According to HSE06 on r2SCAN geometries, a Zn atom (bonded to 4 O; to 5 O without the defect; 2.16 Å from the defect) at an O vacancy (charge 0; the missing O was bonded to 1 In, 2 Ga and 1 Zn; nearest metals Ga at 1.5 Å, Ga at 1.7 Å, Zn at 2.2 Å, In at 2.4 Å and Ga at 3.5 Å) in InGaZnO4 (amorphous) (remark: such values missed their lab check; a learned potential made the glass) has a ⁶⁷Zn quadrupolar coupling constant C_Q of 32.9 MHz.
At the r2SCAN+rVV10 level, monoclinic HfO2, space group P21/c, with Lu on 6.25% and Nb on 6.25% of cation sites (unstressed, disorder represented by a single Hf28Lu2Nb2O64 quasirandom cell) (remark: not checked against measurements) shows a K_VRH of 184 GPa and a polycrystalline shear modulus in the Hill approximation of 101 GPa.